Calculated properties

Q: What does optB88-vdW//rev-vdW-DF2 give for the dissociation of adsorbed N2O into adsorbed NO and N on Mo(110) with 1.7 preadsorbed ethylbenzene molecules per nm² (1.75 nm² cell, PhEt: ethylbenzene) (remark: the same calculation in rev-vdW-DF2 missed its lab check on clean surfaces' barriers; the search may have missed a lower arrangement of the layer; the clean surface's cell may differ in width; the clean surface's value is doubtful)?
A: The TS energy shift, covered minus clean surface, gas-referenced is -0.11 eV.

Q: What does RPBE//rev-vdW-DF2 give for the reaction (CH3)2NNH2* → N(CH3)2* + NH2* on Ru(0001) precovered with 1.9 (MeCp) per nm² (1.59 nm² cell) (remark: the clean surface's cell may differ in width)?
A: The TS energy shift, covered minus clean surface, gas-referenced is 0.68 eV.

Task: estimate the r²SCAN+rVV10//rev-vdW-DF2 result for SiH3N(CH3)2* → SiH2N(CH3)2* + H* on Co/Si-terminated CoSi(100) with 1.9 Cp/nm² preadsorbed (1.56 nm² cell) (remark: the same calculation in rev-vdW-DF2 missed its lab check on clean surfaces' barriers; the slab's lower magnetic state isn't used; the clean surface's cell may differ in width).
Answer: TS energy shift, covered minus clean surface, gas-referenced 0.15 eV

Q: What does r²SCAN+rVV10//rev-vdW-DF2 give for the reaction Ir(C2H4)2(acac)* → Ir(C2H4)2* + acac* on Ir(111) precovered with 6.2 CH3 per nm² (1.61 nm² cell, acac: acetylacetonate) (remark: the same calculation in rev-vdW-DF2 missed its lab check on clean surfaces' barriers; it binds differently on the clean surface)?
A: The TS energy shift, covered minus clean surface, gas-referenced is 2.62 eV.

Q: What does rev-vdW-DF2 give for the reaction SiH3N(CH3)2* → N(CH3)2* + SiH3* on Si-terminated PtSi(011) (axes b < a < c) precovered with 6.3 Cl per nm² (1.58 nm² cell) (remark: this method missed its lab check on clean surfaces' barriers; the surface itself rearranges; it binds differently on the clean surface)?
A: The TS energy shift, covered minus clean surface, gas-referenced is 1.74 eV.

Q: What does optB88-vdW//rev-vdW-DF2 give for the reaction Cu(hfac)(vtms)* → Cu(hfac)* + vtms* on Al-terminated θ-CuAl2(001) precovered with 1.6 hfac per nm² (1.83 nm² cell, hfac: hexafluoroacetylacetonate, vtms: vinyltrimethylsilane, SiC5H12) (remark: the same calculation in rev-vdW-DF2 missed its lab check on clean surfaces' barriers; the surface itself rearranges; the layer rearranges into a higher form than its reference, and a lower one may exist; it binds differently on the clean surface; the clean surface's value is doubtful; further bonds break past the saddle)?
A: The TS energy shift, covered minus clean surface, gas-referenced is 0.59 eV.

Q: What does rev-vdW-DF2 give for the reaction Mo((CH3)3CN)2(N(CH3)2)2* → Mo((CH3)3CN)2(CH3NCH2)(N(CH3)2)* + H* on Si-terminated tetragonal MoSi2(112) precovered with 4.8 Cl per nm² (1.65 nm² cell) (remark: this method missed its lab check on clean surfaces' barriers; the surface itself rearranges; the layer rearranges into a higher form than its reference, and a lower one may exist; it binds differently on the clean surface)?
A: The TS energy shift, covered minus clean surface, gas-referenced is 1.63 eV.

Task: estimate the optB88-vdW//rev-vdW-DF2 result for H2O2* dissociation to 2 OH* on Rh(111) pre-covered with 11.9 O atoms/nm² (1.01 nm² cell) (remark: the same calculation in rev-vdW-DF2 missed its lab check on clean surfaces' barriers; the clean surface's value is doubtful).
Answer: TS energy shift, covered minus clean surface, gas-referenced 0.27 eV

Task: estimate the rev-vdW-DF2 result for the reaction CO* → C* + O* on Al-terminated RuAl(100) precovered with 11.2 CO per nm² (1.07 nm² cell) (remark: this method missed its lab check on clean surfaces' barriers; the surface itself rearranges; it binds differently on the clean surface).
Answer: TS energy shift, covered minus clean surface, gas-referenced 2.12 eV

Q: What does RPBE//rev-vdW-DF2 give for dissociation of adsorbed AlH(CH3)2 into adsorbed AlH(CH3) and CH3 on Al/Ni-terminated NiAl(110) with 1.2 1,4-diisopropyl-1,4-diazabutadiene (iPr-dad) per nm² already adsorbed (1.64 nm² cell, iPr-dad: 1,4-diisopropyl-1,4-diazabutadiene) (remark: the clean surface's cell may differ in width)?
A: The TS energy shift, covered minus clean surface, gas-referenced is 0.63 eV.

Task: estimate the rev-vdW-DF2 result for the reaction SiF4* → SiF3* + F* on Ru/Si-terminated CsCl-type RuSi(110) precovered with 3.1 Cl per nm² (0.97 nm² cell) (remark: this method missed its lab check on clean surfaces' barriers; DFT didn't follow the whole path; it binds differently on the clean surface).
Answer: TS energy shift, covered minus clean surface, gas-referenced -0.08 eV

Task: estimate the optB88-vdW//rev-vdW-DF2 result for the reaction Si2H6* → 2 SiH3* on Ni-terminated δ-Ni2Si(100) (axes b < a < c) precovered with 2.9 CH2CHCH2 per nm² (1.05 nm² cell) (remark: the same calculation in rev-vdW-DF2 missed its lab check on clean surfaces' barriers; the layer rearranges into a higher form than its reference, and a lower one may exist; the clean surface was searched harder than the layer; only an estimate, as no saddle converged).
Answer: TS energy shift, covered minus clean surface, gas-referenced 1.25 eV

Q: What does r²SCAN+rVV10//rev-vdW-DF2 give for the surface step Al(CH3)3(ads) → Al(CH3)2(ads) + CH3(ads) on Al/Sc-terminated Al3Sc(111) with a preadsorbed I coverage of 5.2 nm⁻² (1.16 nm² cell) (remark: the same calculation in rev-vdW-DF2 missed its lab check on clean surfaces' barriers; the layer rearranges into a higher form than its reference, and a lower one may exist; it binds differently on the clean surface)?
A: The TS energy shift, covered minus clean surface, gas-referenced is 0.88 eV.

Task: estimate the RPBE//rev-vdW-DF2 result for the reaction NiCp2* → Ni(Cp)* + (Cp)* on Ni/Si-terminated NiSi(111) precovered with 7.8 Ni per nm² (1.54 nm² cell) (remark: it binds differently on the clean surface; the clean surface's value is doubtful; the top lies below the separated reactants or products).
Answer: TS energy shift, covered minus clean surface, gas-referenced -1.95 eV

Task: estimate the r²SCAN+rVV10//rev-vdW-DF2 result for H transfer to the surface (SiH3CH3* → SiH2CH3* + H*) on the Si-terminated Mo3Si(110) slab with a preadsorbed F layer of 17.7 atoms nm⁻² (1.35 nm² cell) (remark: the same calculation in rev-vdW-DF2 missed its lab check on clean surfaces' barriers; the surface itself rearranges; the layer rearranges into a higher form than its reference, and a lower one may exist; it binds differently on the clean surface).
Answer: TS energy shift, covered minus clean surface, gas-referenced 4.02 eV

Q: What does rev-vdW-DF2 give for the dissociation of SiCl4* into SiCl3* and Cl* on the Si-terminated CoSi2(111) surface precovered with 16.1 Si atoms/nm² (1.12 nm² cell) (remark: this method missed its lab check on clean surfaces' barriers; it binds differently on the clean surface)?
A: The TS energy shift, covered minus clean surface, gas-referenced is -0.29 eV.

Task: estimate the optB88-vdW//rev-vdW-DF2 result for the reaction Ti(CH3)2Cp2* → Ti(cyclo[CCHCHCHCH])(CH3)2(Cp)* + H* on Si-terminated C54-TiSi2(111) precovered with 7.7 CH3 per nm² (1.82 nm² cell) (remark: the same calculation in rev-vdW-DF2 missed its lab check on clean surfaces' barriers; the surface itself rearranges; the clean surface was searched harder than the layer).
Answer: TS energy shift, covered minus clean surface, gas-referenced 1.72 eV

Q: What does r²SCAN+rVV10//rev-vdW-DF2 give for the dissociation of adsorbed Rh(C2H4)2 into adsorbed Rh(C2H4) and C2H4 on the Al/Rh-terminated RhAl(110) surface bearing 4.0 Al(CH3) per nm² (1.01 nm² cell) (remark: the same calculation in rev-vdW-DF2 missed its lab check on clean surfaces' barriers)?
A: The TS energy shift, covered minus clean surface, gas-referenced is -0.36 eV.

Task: estimate the optB88-vdW//rev-vdW-DF2 result for H transfer to the surface (SiH4* → SiH3* + H*) on the Si-terminated NbSi2(10-12) slab with a preadsorbed Br layer of 6.5 atoms nm⁻² (1.53 nm² cell) (remark: the same calculation in rev-vdW-DF2 missed its lab check on clean surfaces' barriers; the surface itself rearranges; it binds differently on the clean surface).
Answer: TS energy shift, covered minus clean surface, gas-referenced 1.16 eV

Task: estimate the r²SCAN+rVV10//rev-vdW-DF2 result for SiH3Cl(ads) → SiH2Cl(ads) + H(ads) on tetragonal WSi2(112) (Si termination, Si precoverage 9.6 nm⁻²) (1.24 nm² cell) (remark: the same calculation in rev-vdW-DF2 missed its lab check on clean surfaces' barriers; the surface itself rearranges; the clean surface's value is doubtful).
Answer: TS energy shift, covered minus clean surface, gas-referenced -0.18 eV